First-principles data

CaCr2Se4 (calcium chromium selenide) (P2/m, monoclinic), neutral selenium vacancy (VSe) (3-fold site), supercell of 28 atoms by LDA (remark: doubtful: the moment doesn't fit the electron count, so bands are partly filled on this k-mesh) => net spin magnetisation per cell 25.64 μ_B, largest single-site spin moment (m_max) 3.635 μ_B
1T-VS2 (P-3m1, trigonal), tungsten incorporated on the vanadium sublattice (W_{V}), 1/9 substitution by HISS => net spin magnetisation per cell 10.26 μ_B, largest single-site spin moment (m_max) 1.567 μ_B
Ni (Fm-3m, cubic), substitutional niobium impurity (NbNi), 1/27 substitution by PBEsol (remark: doubtful) => net spin magnetisation per cell 12.44 μ_B
Cd2ZnTe3 (cadmium zinc telluride) (P1, triclinic), vanadium incorporated on the zinc sublattice (site 2 of 2), 1/4 substitution by r2SCAN+D3(BJ) => net spin magnetisation per cell 3 μ_B, largest single-site spin moment (m_max) 2.650 μ_B
Ba3AlN3 (barium aluminum nitride) (P63/m, hexagonal), neutral barium vacancy (VBa), supercell of 42 atoms by MS0 (remark: doubtful) => net spin magnetisation per cell 2 μ_B
CaLa2O4 (calcium lanthanum oxide) (Fd-3m, cubic), neutral calcium vacancy (VCa), supercell of 28 atoms by r2SCAN => net spin magnetisation per cell 2 μ_B, largest single-site spin moment (m_max) 0.149 μ_B
Be3HgZn2Te6 (beryllium mercury zinc telluride) (P3m1, trigonal), neutral beryllium vacancy (VBe) (site 2 of 3), supercell of 36 atoms by PBEsol (remark: doubtful) => net spin magnetisation per cell 0.198 μ_B, largest single-site spin moment (m_max) 0.025 μ_B
melilite Sr2CoGe2O7, gallium incorporated on the cobalt sublattice (GaCo), 1/4 substitution by r2SCAN (remark: doubtful: the moment doesn't fit the electron count, so bands are partly filled on this k-mesh) => net spin magnetisation per cell 8.963 μ_B, largest single-site spin moment (m_max) 2.535 μ_B
Mg2SiO4 (Fd-3m, cubic), antimony incorporated on the magnesium sublattice (SbMg), 1/16 substitution by HLE16 => net spin magnetisation per cell 0.997 μ_B, largest single-site spin moment (m_max) 0.297 μ_B
Li2TlBiCl6 (lithium thallium bismuth chloride) (R-3, rhombohedral), neutral native thallium interstitial (Tl_{i}), supercell of 30 atoms by SOGGA => net spin magnetisation per cell 0.999 μ_B, largest single-site spin moment (m_max) 0.401 μ_B
CaCrF6 (calcium chromium fluoride) (R-3, rhombohedral), bismuth incorporated on the calcium sublattice (BiCa), 1/4 substitution by r2SCAN => net spin magnetisation per cell 9 μ_B, largest single-site spin moment (m_max) 1.989 μ_B
zinc-blende AlP (F-43m, cubic), molybdenum incorporated on the aluminum sublattice (MoAl), 1/27 substitution by PBEsol+SOC (remark: doubtful: the moment doesn't fit the electron count, so bands are partly filled on this k-mesh) => net spin magnetisation per cell 1.757 μ_B, largest single-site spin moment (m_max) 1.118 μ_B, largest magnitude of the atomic orbital moment μL 0.033 μ_B
LiLa2FeO6 (lithium lanthanum iron oxide) (R-3, rhombohedral), titanium incorporated on the lithium sublattice (TiLi), 1/4 substitution by PBEsol (remark: not the ground state) => net spin magnetisation per cell 9 μ_B, largest single-site spin moment (m_max) 1.847 μ_B
CaBiO3 (R3), Na substituting for Ca (site 2 of 2), 12.5% Na by r2SCAN => net spin magnetisation per cell 1 μ_B, largest single-site spin moment (m_max) 0.067 μ_B
RbFeSe2 (C2/c), P substituting for Se, 1 in 16 by PBEsol (remark: doubtful: the moment doesn't fit the electron count, so bands are partly filled on this k-mesh) => net spin magnetisation per cell 0.668 μ_B, largest single-site spin moment (m_max) 2.724 μ_B
NaInGe2O6 (C2/c), neutral F interstitial, 40-atom cell by r2SCAN => net spin magnetisation per cell 1 μ_B, largest single-site spin moment (m_max) 0.729 μ_B
MgSc2HfO6 (R3), neutral Sc vacancy (site 1 of 2), 40-atom cell by r2SCAN => net spin magnetisation per cell 3 μ_B, largest single-site spin moment (m_max) 0.601 μ_B
MnC4N6 (P42/mnm, tetragonal), oxygen incorporated on the nitrogen sublattice (ON) (next to 1 C), 1/24 substitution by HSE06 (remark: not the ground state; doubtful: the run may have ended in a false, metastable or unconverged electronic or spin state) => net spin magnetisation per cell 21 μ_B
ScAlO3 perovskite (Pnma, orthorhombic), hafnium incorporated on the aluminum sublattice (HfAl), 1/8 substitution by optB88-vdW => net spin magnetisation per cell 1 μ_B
CaV2O5 (calcium vanadium oxide) (P21/m, monoclinic), lithium incorporated on the calcium sublattice (Li_{Ca}), 1/4 substitution by BLYP (remark: doubtful) => net spin magnetisation per cell 0.005 μ_B, largest single-site spin moment (m_max) 0.911 μ_B
Sc4AgZnGa2 intermetallic (R-3m, rhombohedral), titanium incorporated on the scandium sublattice (TiSc) (8-fold site), 1/16 substitution by r2SCAN (remark: doubtful) => net spin magnetisation per cell 2.42 μ_B
wurtz-stannite Ag2CdGeS4, arsenic incorporated on the sulfur sublattice (AsS) (site 2 of 3), 1/16 substitution by r2SCAN+D3(BJ)-ATM => net spin magnetisation per cell 1 μ_B, largest single-site spin moment (m_max) 0.293 μ_B
MgBeSi2P4 (I-4, tetragonal), antimony incorporated on the silicon sublattice (SbSi) (site 2 of 2), 1/10 substitution by TASK => net spin magnetisation per cell 0.989 μ_B, largest single-site spin moment (m_max) 0.102 μ_B
InGa2N2As (P3m1, trigonal), neutral arsenic on the indium site (AsIn) (site 1 of 2), supercell of 48 atoms by r2SCAN+D4 (remark: doubtful) => net spin magnetisation per cell 0.000 μ_B
K6CdTe4 (potassium cadmium telluride) (P63mc, hexagonal), neutral cadmium vacancy (VCd), supercell of 44 atoms by PBEsol => net spin magnetisation per cell 2 μ_B, largest single-site spin moment (m_max) 0.211 μ_B
BaSrNCl (R3m), K substituting for Sr, 1 in 7 by r2SCAN+rVV10 => net spin magnetisation per cell 1 μ_B, largest single-site spin moment (m_max) 0.269 μ_B
KScSeTe (R3m, rhombohedral), neutral selenium vacancy (VSe), supercell of 28 atoms by BEEF-vdW (remark: doubtful: the moment doesn't fit the electron count, so bands are partly filled on this k-mesh) => net spin magnetisation per cell 1.733 μ_B, largest single-site spin moment (m_max) 0.153 μ_B
Na2CdBr4 (sodium cadmium bromide) (Cmmm, orthorhombic), neutral sodium vacancy (VNa), supercell of 28 atoms by mBEEF => net spin magnetisation per cell 0.999 μ_B, largest single-site spin moment (m_max) 0.078 μ_B
NaBi2TaO6 (sodium bismuth tantalum oxide) (R3, rhombohedral), neutral tantalum vacancy (VTa), supercell of 40 atoms by r2SCAN+rVV10 => net spin magnetisation per cell 1 μ_B, largest single-site spin moment (m_max) 0.052 μ_B
ordered K0.8Na0.2At (R-3m, rhombohedral), selenium incorporated on the astatine sublattice (SeAt) (site 2 of 3), 1/15 substitution by rVV10 => net spin magnetisation per cell 1 μ_B, largest single-site spin moment (m_max) 0.453 μ_B
Zn2CdTe3 (C222_1, No. 20), B substituting for Zn (site 2 of 2), 1 out of 8 by r2SCAN+D3(BJ) (remark: doubtful) => net spin magnetisation per cell 0.111 μ_B, largest single-site spin moment (m_max) 0.031 μ_B
Cs4RbCuO2Se (P4/mmm, tetragonal), fluorine incorporated on the oxygen sublattice (FO), 1/8 substitution by r2SCAN (remark: doubtful) => net spin magnetisation per cell 0.926 μ_B